Calculated properties

| Compound | Theory | Cell volume per atom [Å³ per atom] |
|---|---|---|
| spinel MgGa2O4 | GGA-PBEsol | 10.5 |